{"formula": "MgZnSiO4", "sg": "Cm, monoclinic", "xc": "LAK", "mean electron effective mass [electron masses]": 0.40}
{"formula": "InGa2Te3 (indium gallium telluride)", "sg": "C2/m, monoclinic", "xc": "OFR2", "mean electron effective mass [electron masses]": 0.25}
{"formula": "InMnGaF6 (indium manganese gallium fluoride)", "sg": "P312, trigonal", "xc": "r2SCAN", "mean electron effective mass [electron masses]": 0.51}
{"formula": "CuInSTe", "sg": "Cc, monoclinic", "xc": "WC", "remark": "doubtful: the gap is so narrow that the bands may be inverted", "mean electron effective mass [electron masses]": 0.05}